compound; symmetry; functional; O K-edge linear dichroism [Mb]; energy of the first O K-edge peak below the conduction band minimum (BSE) [eV]
Bi2INdO4; P4/mmm; BSE on r2SCAN; 1.133; -1.1
H2OF3; C2; BSE on r2SCAN; 10.636; 7.9
lithium hydroxide; P213; BSE on r2SCAN; 0.000; 2.5